a rhombohedral MoS2 (0001)/tetragonal LaOF (101) junction was studied in r2SCAN+rVV10, where its ideal work of separation (W_sep) equals 0.358 J/m^2, its closest atomic contact across the interface equals 2.94 Å and its interface dipole barrier equals 0.105 eV.

Within r2SCAN+rVV10, R-3m B6As(10-11) on F-43m SiC(110) is found to have an ideal work of separation (W_sep) of 4.25 J/m^2, a closest atomic contact across the interface of 1.69 Å and an interface dipole barrier of 0.508 eV.

Within r2SCAN+rVV10, a tetragonal GeO2 (100)/P-AuBr (001) junction is found to have an ideal work of separation (W_sep) of 0.186 J/m^2, a closest atomic contact across the interface of 3.25 Å and an interface dipole barrier of 0.576 eV.

a cubic CaS (100)/tetragonal Sr2TiO4 (001) junction was studied in r2SCAN+rVV10, where its ideal work of separation (W_sep) equals 1.41 J/m^2, its closest atomic contact across the interface equals 2.46 Å and its interface dipole barrier equals 2.07 eV.